tetragonal (P42/nmc) phase of Hf$_{0.75}$Zr$_{0.25}$O$_{2}$ doped with Sc on 12.5% of cation sites, with 3.12% of the O sites vacant for charge compensation, fully relaxed Hf$_{21}$Zr$_{7}$Sc$_{4}$O$_{62}$ supercell, one special quasi-random structure by HSE06 on r2SCAN+rVV10 geometries (remark: the same calculation in r2SCAN+rVV10 missed its lab check) -> total energy difference with respect to the polar Pca2_1 polymorph 14.7 meV per formula unit
alpha-cristobalite SiO$_{2}$ (101) surface carrying 4.9 × 10¹⁴ single silanols/cm², band of the Si-O stretch of OH bonded to Si (one mode per cell) at the reacting site after the step O-H* + Hf(OEt)4 → O-Hf(OEt)3* + EtOH, computational cell 1.6 nm² in area by r2SCAN+rVV10 (remark: such values missed their lab check in r2SCAN+rVV10; the product may have lower forms) -> harmonic frequency 970 cm^-1, harmonic frequency ω of the deuterated analog (D for H) 967 cm^-1
HfZrO4 in Pc, Al on Hf's site next to La on Hf's site, polar orthorhombic phase, Hf and Zr in alternate (001) planes, charge -2, atom: O with 1 Al at 1.85 Å, 1 Zr at 2.04 Å and 1 La at 2.31 Å, 1.8 Å from the defect by r2SCAN ΔSCF (remark: such values missed their lab check) -> O 1s XPS chemical shift vs. the equivalent site in the defect-free crystal -0.53 eV, O 1s BE shift referenced to the mean over O sites in the pristine host -0.75 eV, initial-state contribution to the O 1s core-level shift relative to the same site in the perfect crystal -0.61 eV, final-state relaxation contribution to the O 1s BE shift from the perfect-lattice value at the same site 0.08 eV
hydroxyl-covered (0001) face of alpha-Al$_{2}$O$_{3}$ bearing 15.3 bridged OH groups per square nanometre, C atom (in a molecule with no bond to the surface; bonded to H, 2 C and Ru; C-C 1.43 to 1.52 Å, C-Ru 2.16 Å; one of 4 alike) of intact adsorbed (benzene)(1,3-cyclohexadiene)ruthenium, surface coverage 0.73 nm⁻² by r2SCAN+rVV10 -> length of the C–H bond 1.09 Å, vertical offset Δz from the highest non-H atom of the pre-adsorption surface 4.3 Å
oxidation by aqueous HO$_{2}$⁻ of the Ge–Ge bond in germanium modeled as a Ge(OH)F$_{2}$–GeH$_{3}$ cluster, 3 additional explicit water molecules, 1 M etchant, stepwise oxidation by ωB97M-V/SMD//B3LYP-D4 (remark: this method missed its lab check; the change with temperature is unreliable; B3LYP-D4 and ωB97M-V disagree, so the saddle may be misplaced; probably too high, as this functional overestimates saddles with a long O-O bond; ωB97M-V's barriers for Ge and SiGe are far above those from measured etch rates) -> activation free energy at 80 °C (largest rise from the reactants or any earlier minimum, on or off the pathway) 88.7 kJ/mol, log10 of the per-bond transition state theory rate in s⁻¹ at 80 °C in 1 M etchant -0.3
formation of SiHCl$_{2}$* and Cl* from SiHCl$_{3}$* on the Ni/Si-terminated NiSi(111) slab with PF$_{3}$ preadsorbed at a surface density of 2.6 nm⁻², slab area 1.16 × 10⁻¹⁴ cm² per cell by harmonic transition-state theory on RPBE//rev-vdW-DF2 (remark: the layer rearranges into a higher form than its reference, and a lower one may exist; the saddle is mainly another motion than the bond's breaking; the reactant is unbound in this method, so this means little) -> decadic logarithm of the forward rate coefficient in s⁻¹ at 200 °C -2.2, decadic logarithm of the forward rate coefficient in s⁻¹ at 300 °C 0.2, decadic logarithm of the forward rate coefficient in s⁻¹ at 400 °C 1.9
2×1-reconstructed Ge(001), otherwise H-terminated, reaction GeCl4(g) → GeCl3* + Cl* (dissociative adsorption; GeCl3 goes to the Sn atom and Cl to the Ge atom) at neighbouring atoms of two dimers in one row (bare Ge and bare Sn), slab model with a 2.56 nm² lateral cell by HSE06-D3(BJ)//r2SCAN+rVV10 with a ωB97M-V cluster correction (remark: not checked against measurements) -> adsorption energy of the reactant before it reacts (negative values mean binding) -0.63 eV, ΔE$_{rxn}$ from the separated reactants to the product -2.60 eV
scission of the Sn-O linkage in Sn(CH$_{3}$)(OH)$_{2}$-OSn(OH)$_{2}$CH$_{3}$, a cluster model for a tin-oxo photoresist, by the H$_{2}$PO$_{4}$⁻ anion in water, 3 additional explicit water molecules, 1 M etchant, pathway in which the metal first binds the incoming group by PBE0-D3(BJ)/SMD//B3LYP-D4 (remark: this method missed its lab check; the change with temperature is unreliable; rough, as its top isn't a saddle; the metal has fewer neighbors than in many solids, so may react far more easily than its film; the metal may hold too few waters; ωB97M-V's barriers on metals are below measured ones; forms with a further bridge, which can be much lower, were left out) -> log10 of the per-bond transition state theory rate in s⁻¹ at 80 °C in 1 M etchant 9.1, log10 of the per-bond transition state theory rate in s⁻¹ at 160 °C in 1 M etchant 9.7
CH$_{3}$C(O)O on the (100) surface of iridium by RPBE//rev-vdW-DF2 (remark: the same calculation in rev-vdW-DF2 missed its lab check) -> ΔE$_{f}$ (vs. CH$_{4}$(g), H$_{2}$O(g), H$_{2}$(g)) 2.28 eV
hydroxylated wurtzite ZnO(0001) surface with 5.6 OH per nm² in bridge sites, Si atom (in Cl2HSi; bonded to H and 2 Cl, and to O of the surface) of reacted SiHCl3 (split into Cl2HSi (on O) and Cl (on Zn)), surface coverage 0.92 nm⁻² by HSE06 ΔSCF on r2SCAN+rVV10 geometries (remark: not checked against measurements; the slab has an unscreened polarization field; other products may be lower) -> Si 2p3/2 XPS chemical shift with respect to Si bound to H and 3 Cl in gas-phase SiHCl$_{3}$ -3.76 eV
amorphous oxide with a metal composition of In:Ga:Zn = 1:3:6, O atom (bonded to 5 Zn; to 4 Zn without the defect; 3.12 Å from the defect) at an O vacancy (charge 0; the missing O was bonded to 1 Ga and 2 Zn; nearest metals Zn at 1.3 Å, Ga at 1.6 Å, Ga at 2.8 Å, Zn at 2.9 Å and Zn at 3.4 Å) by r²SCAN (remark: such values missed their lab check; a learned potential made the glass) -> nuclear quadrupole coupling constant C_Q of ¹⁷O 1.19 MHz, η$_{Q}$ 0.81
clean (010) surface of β-Ga$_{2}$O$_{3}$, surface Ga atom (bonded to 3 O, and to Br of the adsorbate; 0.1 Å below the adsorbate-free surface's top heavy atom; Ga-O 1.76 to 1.87 Å, Ga-adsorbate Br 2.57 Å) beside reacted HBr (split into Br (on Ga) and H (on O)), surface coverage 0.73 nm⁻² by HSE06 ΔSCF on r2SCAN+rVV10 geometries (remark: its lab check passed, but had no case like this; the surface is metastable, as it has a lower form; its calibration, in a metal, may not carry over; other products may be lower) -> E$_{B}$(Ga 2p3/2) (adsorbate-free surface E$_{vac}$ = 0, calibrated to one experimental line) 1123.35 eV
Ti$_{2}$AlC in P6$_{3}$/mmc, vacancy-mediated W diffusion, starting from W_Al + V_Al, lowest-energy pair with W moved to the Ti site by optB86b-vdW on r2SCAN geometries (remark: the same calculation in r2SCAN missed its lab check; diffusion in real samples may be far faster) -> activation energy of diffusion with equilibrium vacancies, referenced to bulk Al 3.71 eV
C$_{2}$H$_{6}$/In$_{0.5}$Ga$_{0.5}$As(110) adsorption system with a bare substrate, undissociated, 0.69 molecules/nm² by r2SCAN+rVV10 (remark: the alloy is an ordered stand-in) -> deformation energy of the surface 0.00 eV, deformation energy of the adsorbate 0.01 eV, interaction energy of adsorbate and substrate frozen in their adsorbed geometries -0.31 eV, non-local dispersion part of the adsorption energy -0.17 eV
B4 GaN with 4.17% P occupancy of the anion site, mechanically free, Ga$_{48}$P$_{2}$N$_{46}$ cell, homogeneous polarity inversion along the layered hexagonal pathway by r2SCAN+rVV10 -> volume per cation at the transition state 23.00 Å^3, c/a ratio at the saddle point 1.452, theoretical band-gap energy (at the transition state) 1.68 eV
single Ni adatom on clean Ge(100)-p(2×2) with buckled dimers, reacted surface configurations included by r2SCAN+rVV10 (remark: this method missed its lab check; an atom lies within the surface; it reacts with the surface, and a lower structure may well be missing) -> energy released on adsorbing a free atom from vacuum (positive if exothermic) 4.80 eV